| compound | space group | case | method | remark | computed E_gap [eV] | experimental value |
|---|---|---|---|---|---|---|
| NiCo6Fe2Lu3 | R-3m, #166 | - | PBEsol+DMFT | - | 0.00 | - |
| SrCaZnS3 | Cmcm | - | HSE12s | - | 3.48 | - |
| CoPt3Al12 | P4/mmm | -2.25% biaxial strain in the (001) plane | hybrid DFT (HSE06) | - | 0.00 | - |
| NiPdCs2H6 | P-3m1, #164 | - | hybrid DFT (HSE06) | - | 0.90 | - |
| A15 Ti3Ir | Pm-3n | +2% uniaxial strain along [001] | HSEsol | - | 0.00 | unstrained Ti3Ir (A15, Pm-3n): band gap 0 eV (a metal, no gap) |
| In7P5As2 | I-4m2 | +4.5% biaxial strain in the (100) plane, other dimensions held | hybrid DFT (HSE06) | - | 0.36 | - |
| monoclinic benzene (C6H6) | - | - | HSE06+D3 | - | 5.40 | - |
| MoWNbS6 | P3m1, #156 | under uniaxial strain of +1.5% in the [11-20] direction | GFN1-xTB (tight binding) | doubtful: it relaxed to a cell whose proportions differ from the given one's by over 8% | 0.00 | - |
| Eu2PBr | R-3m | - | DFT (PBEsol) | - | 0.00 | - |
| SnInCsF6 | P312, #149 | - | PBEsol0 | - | 5.48 | - |
| ordered Mg0.4Hg0.6Se0.2S0.2Te0.6 | C2221, #20 | keeping the Mg2Cd3SeSTe3 lattice | hybrid DFT (HSE06) | - | 1.05 | - |
| Pb6S5Se | C2/m, #12 | under uniaxial strain of +0.8% in the [100] direction | M06-SX | - | 0.86 | - |